First-principles data

PBE0-D3(BJ)//ωB97X-D3(BJ) predicts that the gas-phase dissociative electron attachment e⁻ + Hf(NMe2)2(OH) → Hf(NMe2)2⁻ + OH (remark: not checked against measurements) has a reaction threshold energy from thermochemistry at 0 K of 5.35 eV.
PBE0-D3(BJ)//ωB97X-D3(BJ) gives the gas-phase dissociative ionization e⁻ + Ge(OEt)4 → Ge(OEt)3⁺ + OEt + 2 e⁻ (remark: not checked against measurements; a structure keeps a stray imaginary mode) a reaction threshold energy from thermochemistry at 0 K of 10.42 eV.
r2SCAN-D4//ωB97X-D3(BJ) gives e + YCl₃(C₂H₄) → C₂H₄ + YCl₃+ + 2e (dissociative ionization, gas phase) (remark: not checked against measurements) a reaction threshold energy from thermochemistry at 0 K of 11.13 eV.
ωB97M-V//ωB97X-D3(BJ) gives the gas-phase dissociative ionization e⁻ + Mg(NH2)(OiPr) → Mg(NH2)⁺ + OiPr + 2 e⁻ (remark: not checked against measurements) a reaction threshold energy from thermochemistry at 0 K of 11.18 eV.
PBE0-D3(BJ)//ωB97X-D3(BJ) gives the electron-induced dipolar dissociation of gaseous SiCl(OSiH₃) into Cl⁻ and Si(OSiH₃)⁺ (remark: not checked against measurements) a reaction threshold energy from thermochemistry at 0 K of 7.46 eV.
B2GP-PLYP-D3(BJ)//ωB97X-D3(BJ) predicts that the gas-phase dissociative ionization e⁻ + TiCl3(OAc) → TiCl3⁺ + OAc + 2 e⁻ (remark: not checked against measurements) has a reaction threshold energy from thermochemistry at 0 K of 12.97 eV.
r2SCAN-D4//ωB97X-D3(BJ) predicts that the H⁻ + V channel in DEA to gaseous VH (remark: not checked against measurements; a ground state's spin is unsure) has a reaction threshold energy from thermochemistry at 0 K of 2.38 eV.
CCSD(T)//ωB97X-D3(BJ) predicts that the gas-phase ion-pair formation e⁻ + AsH2Ph → AsHPh⁺ + H⁻ + e⁻ (remark: not checked against measurements) has a reaction threshold energy from thermochemistry at 0 K of 9.86 eV.